DFT-PBEsol run on rhombohedral Cd₅S₃Se₂ (R3m, rhombohedral), +2% biaxial strain in the (0001) plane finished: energy relative to the unstrained cell = 5.995 meV/atom, mean in-plane stress, positive in tension = 1.828 GPa
CHGNet 0.3.0 (machine-learned potential) run on monoclinic V₂W₃C₂N₃ (Pm, monoclinic), +3% biaxial strain in the (001) plane finished: energy relative to the unstrained cell = 19.75 meV/atom, mean in-plane stress, positive in tension = 10.83 GPa
SevenNet-l3i5 (machine-learned potential) run on InSbTe₃, 2D slab, +1% biaxial strain in its plane finished: energy relative to the unstrained cell = 1.109 meV/atom, mean in-plane stress, positive in tension = 0.548 N/m
MACE-MPA-0 (machine-learned potential) run on hexagonal Ti₄AlC₂As (P6̄m2, hexagonal), +3% uniaxial strain along [1-100], other dimensions held finished: energy relative to the unstrained cell = 9.949 meV/atom, uniaxial stress, positive in tension = 7.585 GPa
SevenNet-l3i5 (machine-learned potential) run on orthorhombic Cd₂HgF₆ (Immm, orthorhombic), -2% biaxial strain in the (100) plane finished: energy relative to the unstrained cell = 3.763 meV/atom, mean in-plane stress, positive in tension = -2.174 GPa
rev-vdW-DF2 run on tetragonal Pb₅S₃Te₂ (I4/mmm, tetragonal), -0.75% biaxial strain in the (110) plane finished: energy relative to the unstrained cell = 1.391 meV/atom, mean in-plane stress, positive in tension = -0.971 GPa
GFN1-xTB (tight binding) run on Ga5P2As3 (I-4m2), -2.4% biaxial strain in the (001) plane finished: energy relative to the unstrained cell = 8.367 meV/atom, mean in-plane stress, positive in tension = -2.479 GPa
DFT-PBE run on tetragonal SnSi₃ (P4̄m2, tetragonal), +1.5% biaxial strain in the (001) plane finished: energy relative to the unstrained cell = 4.062 meV/atom, mean in-plane stress, positive in tension = 1.802 GPa
PBE+D3 run on SnSi3C4 (P-43m), -3.6% uniaxial strain along [111], other dimensions held finished: energy relative to the unstrained cell = 22.44 meV/atom, uniaxial stress, positive in tension = -17.48 GPa
rev-vdW-DF2 run on trigonal Hf₂S₂SeTe (P3m1, trigonal), +2.4% biaxial strain in the (0001) plane finished: energy relative to the unstrained cell = 12.64 meV/atom, mean in-plane stress, positive in tension = 3.370 GPa
PET-OMat-S (machine-learned potential) run on KYS2 (R-3m), -3% biaxial strain in the (0001) plane finished: energy relative to the unstrained cell = 15.51 meV/atom, mean in-plane stress, positive in tension = -3.267 GPa
DFT-PBEsol run on GeSiO4 (P21), +1% uniaxial strain along [100] finished: energy relative to the unstrained cell = 0.082 meV/atom, uniaxial stress, positive in tension = 0.467 GPa